According to PBE0, NaLuHgF6 in P3 has an energy of formation of -3.03 eV/atom.

According to r2SCAN+rVV10, Si16Sb8As30Te9 in P-3 has a calculated band gap of 0.47 eV.

According to r2SCAN+rVV10, NaLiFe2Te4 in I-42m has a volume of 30.7 Å³/atom.

According to r2SCAN+rVV10, lutetium oxychloride in R-3m has a volume of 18.1 Å³/atom.

At the r2SCAN level, BeCO3 in Ama2 shows a net moment of 0.00 μB/atom.

According to r2SCAN+rVV10, TiSBr in P3m1 has an energy above competing phases of 96 meV/atom and a states at Fermi level of 0.42 per eV per atom.

According to HSE06, NaH2Cl in P63/mmc has a calculated band gap of 6.48 eV.

According to HSE06, rubidium silver iridium bromide (Rb2AgIrBr6) in Fm-3m has a calculated band gap of 1.60 eV.